Calculated properties

1. CaZrO3 (space group R3c, no. 161): rigid-ion Morse (force field) bulk modulus 184 GPa [measured: CaZrO3 (GdFeO3-type perovskite, Pnma): bulk modulus = 154 GPa (isothermal, from high-pressure compression)]
2. HgSb2S2Cl2 (space group C2/m, no. 12): PBEsol bulk modulus 18 GPa
3. Sc2YN3 (space group P-3m1): r²SCAN bulk modulus 194 GPa
4. pyrite-type RuS2 (space group Pa-3, no. 205), P = 9 GPa: PET-OMAD-S (machine-learned potential) bulk modulus 223 GPa
5. K2Cu2SeS (space group C2/m): PET-MAD-S 1.6 (machine-learned potential) bulk modulus 40 GPa
6. W3Ir (space group Pm-3n, no. 223): PET-OMAD-S (machine-learned potential) bulk modulus 319 GPa
7. RuPtAl2 (space group P4/mmm, no. 123): optPBE-vdW bulk modulus 197 GPa
8. zinc-blende HgTe: r²SCAN bulk modulus 40 GPa [measured: bulk modulus = 43 GPa (zincblende)]
9. I8BrCl3 (space group P1, no. 1): r2SCAN+D3(BJ) (remark: doubtful: it relaxed to a cell whose proportions differ from the given one's by over 8%) bulk modulus 9 GPa
10. Ca2CuAuO4 (space group P4/mmm, no. 123): PBEsol bulk modulus 98 GPa
11. ZrNbW4 (space group F-43m, no. 216): PET-OMAD-S (machine-learned potential) bulk modulus 227 GPa
12. Sr4CaO5 (space group I4/m): HSE06 bulk modulus 96 GPa
13. MgZn2Al3 (space group Cmmm): r²SCAN bulk modulus 77 GPa
14. HfAuAl (space group F-43m, no. 216): PBEsol bulk modulus 135 GPa
15. RbNaZn2Sb2 (space group P-3m1, no. 164): PBEsol bulk modulus 27 GPa
16. Nd3BaN (space group Pm-3m, no. 221): PET-OMat-S (machine-learned potential) bulk modulus 40 GPa